DFT results

According to r2SCAN+U, Mo5VCa6O24 (P-1) (remark: the magnetic order is undecided) has a magnetic moment per atom of 0.03 μB/atom.
At the HSE06 hybrid DFT level, LiGeIrO4 (P4_122) shows a magnetic moment per atom of 0.00 μB/atom.
According to r2SCAN meta-GGA, TiAl2La2CaO9 (P3c1) has a magnetic moment per atom of 0.00 μB/atom.
According to r2SCAN meta-GGA, Ir2PrB2 (Fddd) (remark: 4f moments left out) has a magnetic moment per atom of 0.00 μB/atom.
According to r2SCAN+U, MoY2O6 (P321) has a magnetic moment per atom of 0.00 μB/atom.
According to r2SCAN+rVV10, Sr4NaB3N6 (Im-3m) has a magnetic moment per atom of 0.00 μB/atom.
According to r2SCAN meta-GGA, Sn6IrMg6La4 (Im-3m) has a magnetic moment per atom of 0.00 μB/atom.
According to r2SCAN+rVV10, Ga7As3O18 (P2_1/c) has a magnetic moment per atom of 0.00 μB/atom.
According to r2SCAN meta-GGA, Al8CuY23O48 (Pm) has a magnetic moment per atom of 0.00 μB/atom.
At the r2SCAN+rVV10 level, Zn11SiTe8Se4 (P1) shows a magnetic moment per atom of 0.00 μB/atom.
According to r2SCAN meta-GGA, Zr2O3(TeO3) (P21) has a magnetic moment per atom of 0.00 μB/atom.
According to r2SCAN meta-GGA, TiAgAl (P2/m) has a magnetic moment per atom of 0.00 μB/atom.
At the r2SCAN meta-GGA level, PtLi2Si (F-43m) shows a magnetic moment per atom of 0.00 μB/atom.
According to r2SCAN meta-GGA, Sc4CsS6 (C2/m) has a magnetic moment per atom of 0.00 μB/atom.
At the r2SCAN meta-GGA level, 2H-TaSe2 shows a magnetic moment per atom of 0.00 μB/atom.
At the r2SCAN+rVV10 level, GaInSb2 (Pna2_1) shows a magnetic moment per atom of 0.00 μB/atom.
According to HSE06 hybrid DFT, UCaK4Si4O14 (P-4n2) has a magnetic moment per atom of 0.00 μB/atom.
According to r2SCAN meta-GGA, Ta4Zr5C5N4 (I4/mmm) has a magnetic moment per atom of 0.00 μB/atom.
According to r2SCAN+rVV10, Sn4SbTe2 (R-3m) has a magnetic moment per atom of 0.00 μB/atom.
At the r2SCAN meta-GGA level, Au2Pt3Nb3 (P4_2/n) shows a magnetic moment per atom of 0.00 μB/atom.
According to r2SCAN meta-GGA, Al2MgO4 (Imma) has a magnetic moment per atom of 0.00 μB/atom.
At the r2SCAN meta-GGA level, VO2F (Cc) shows a magnetic moment per atom of 0.00 μB/atom.
At the r2SCAN meta-GGA level, Cd12As7Te2 (C2/m) shows a magnetic moment per atom of 0.00 μB/atom.
At the r2SCAN meta-GGA level, Sn2CuPtNa2 (Cccm) shows a magnetic moment per atom of 0.00 μB/atom.
At the r2SCAN+U level, MgFeO2 (Amm2) shows a magnetic moment per atom of 0.00 μB/atom.
According to r2SCAN meta-GGA, Mg4As2Te (Fd-3m) has a magnetic moment per atom of 0.00 μB/atom.
At the r2SCAN meta-GGA level, HgAgLiGeS4 (Pc) shows a magnetic moment per atom of 0.00 μB/atom.
At the r2SCAN meta-GGA level, K2Ca9Ni6Ru18P24 (C222) (remark: the magnetic order is undecided) shows a magnetic moment per atom of 0.00 μB/atom.
According to r2SCAN meta-GGA, TaCd2N3 (Cmc2_1) has a magnetic moment per atom of 0.00 μB/atom.
According to r2SCAN meta-GGA, V17S32 (P1) has a magnetic moment per atom of 0.43 μB/atom.
At the r2SCAN meta-GGA level, Al9Ni2Ba (P6/mmm) shows a magnetic moment per atom of 0.00 μB/atom.
According to r2SCAN meta-GGA, Ni4ScLa (F-43m) has a magnetic moment per atom of 0.00 μB/atom.